Calculated properties

Compound & Space group & System & Functional & Remark & Result \\
\hline
one Re atom on free-standing monolayer 1T-TiS2 with one S vacancy in the upper face & - & where it lands from above, in a periodic sheet of 47 atoms & r²SCAN+rVV10 & - & work function (on the atom's side) 5.63 eV \\
HfSi$_2$ & Cmcm & free-standing [100] NW (diameter 1.3 nm), 30 atoms per repeat, as Hf10Si20 & r2SCAN meta-GGA & this method missed its lab check on elements' work functions; partly reconstructed from the ideal cut & work function 4.36 eV \\
Ta$_2$Si & I4/mcm & freestanding 0.73-nm-thick (110)-oriented thin film, 7 atomic layers, both faces Ta-terminated and cut 0.75 Å above the next Si layer & r2SCAN meta-GGA & this method missed its lab check on elements' work functions & work function 4.04 eV \\
OsSi & Pm-3m & free-standing [111] NW (diameter 0.56 nm), 10 atoms per repeat, as Os5Si5 & PBEsol on rescaled r²SCAN geometries & this method missed its lab check on elements' work functions; partly reconstructed from the ideal cut & work function 4.89 eV \\
adlayer of dmap on Al-terminated Ni2Al3(10-11) & - & 1.93 nm² cell, dmap: 1-dimethylamino-2-propoxide & rev-vdW-DF2 & - & work function (0.5 per nm²) 3.18 eV; mean Bader charge per adsorbate (0.5 per nm²) -1.05 e; work function (1.0 per nm²) 2.64 eV; mean Bader charge per adsorbate (1.0 per nm²) -1.07 e; work function (1.6 per nm²) 2.25 eV; mean Bader charge per adsorbate (1.6 per nm²) -1.08 e \\
H-adsorbed Nb(110) (θ = 4.3 H/nm², initially adsorbate-free surface) & - & 0.92 nm² cell & rev-vdW-DF2//r²SCAN+rVV10 & r2SCAN+rVV10 missed its lab check on level shifts & work function 4.64 eV; change in work function from the unmodified surface -0.08 eV \\
O-adsorbed Ir(100) (θ = 3.4 O/nm², initially adsorbate-free surface) & - & 1.18 nm² cell & rev-vdW-DF2//r²SCAN+rVV10 & r2SCAN+rVV10 missed its lab check on level shifts & work function 6.08 eV; change in work function from the unmodified surface 0.27 eV \\
NiSi & Pnma & freestanding 1.28-nm-thick (100)-oriented thin film, 20 atomic layers, both faces Si-terminated and cut 0.87 Å above the next Ni layer, with 5.4 F atoms/nm² adsorbed in an ordered layer on the top face & RPBE on rescaled r²SCAN geometries & this method missed its lab check on elements' work functions & work function (mean of the top and bottom faces) 5.25 eV \\
CH$_3$O overlayer on Al-terminated D023-ZrAl$_3$(110) & - & 1.47 nm² cell & rev-vdW-DF2 & - & work function (0.7 per nm²) 3.90 eV; mean Bader charge per adsorbate (0.7 per nm²) -0.96 e; work function (2.7 per nm²) 3.13 eV; mean Bader charge per adsorbate (2.7 per nm²) -0.97 e; work function (4.1 per nm²) 2.67 eV; mean Bader charge per adsorbate (4.1 per nm²) -0.98 e \\
Os$_2$Al$_3$ & I4/mmm & freestanding 0.36-nm-thick (101)-oriented thin film, 6 atomic layers, both faces Al-terminated and cut 0.59 Å above the next Al layer & RPBE on rescaled r²SCAN geometries & this method missed its lab check on elements' work functions & work function 3.55 eV \\
TaN & Fm-3m & freestanding 0.47-nm-thick (110)-oriented thin film, 3 atomic layers & RPBE on rescaled r²SCAN geometries & this method missed its lab check on elements' work functions & work function 4.21 eV \\
Pt & Fm-3m & freestanding 0.68-nm-thick (111)-oriented thin film, 3 atomic layers, with 7.5 F atoms/nm² adsorbed in an ordered layer on the top face & DFT (PBEsol) & this method missed its lab check on elements' work functions & work function (mean of the top and bottom faces) 6.36 eV \\
Al$_3$Ti & I4/mmm & freestanding 3.21-nm-thick (001)-oriented thin film, D022 structure, 15 atomic layers, both faces Al-terminated & r2SCAN meta-GGA & this method missed its lab check on elements' work functions & work function 4.20 eV \\
Co & P63/mmc & free-standing 1.19 nm thick (0001) film, 6 atomic layers, with 9.6 O atoms/nm² adsorbed in an ordered layer on the top face & RPBE on rescaled PBEsol geometries & this method missed its lab check on elements' work functions & work function (mean of the top and bottom faces) 5.31 eV \\
OsAl & Pm-3m & free-standing [100] NW (diameter 0.59 nm), 6 atoms per repeat, as Al3Os3 & RPBE on rescaled r²SCAN geometries & this method missed its lab check on elements' work functions & work function 4.17 eV \\
Cu$_3$Al & Pmmn & freestanding 0.64-nm-thick (010)-oriented thin film, with the a axis shorter than b, 5 atomic layers, both faces Al/Cu-terminated & PBEsol on rescaled r²SCAN geometries & this method missed its lab check on elements' work functions & work function 4.50 eV \\
ZrSi$_2$ & Cmcm & freestanding 2.48-nm-thick (010)-oriented thin film, 16 atomic layers, both faces Si-terminated and cut 2.14 Å above the next Zr layer & r2SCAN meta-GGA & this method missed its lab check on elements' work functions & work function 5.38 eV \\
Os & P6$_3$/mmc & freestanding 3.01-nm-thick (11-20)-oriented thin film, 22 atomic layers & RPBE on rescaled r²SCAN geometries & this method missed its lab check on elements' work functions & work function 4.61 eV \\
adsorbed layer of OH on Al-terminated NiAl(100) & - & 1.0 nm² cell & rev-vdW-DF2 & - & work function (8.0 per nm²) 2.99 eV; mean Bader charge per adsorbate (8.0 per nm²) -0.91 e; work function (10.0 per nm²) 3.84 eV; mean Bader charge per adsorbate (10.0 per nm²) -0.87 e; work function (12.1 per nm²) 3.66 eV; mean Bader charge per adsorbate (12.1 per nm²) -0.87 e \\
H/ZrN(100) with 1.2 H atoms nm⁻² adsorbed on the originally clean surface & - & 0.84 nm² cell & rev-vdW-DF2//r²SCAN+rVV10 & - & work function 3.45 eV; change in work function from the unmodified surface 0.73 eV \\
MoSi$_2$ & I4/mmm & free-standing [110] NW (diameter 2 nm), 106 atoms per repeat, as Mo36Si70 & RPBE on rescaled r²SCAN geometries & this method missed its lab check on elements' work functions & work function 4.22 eV \\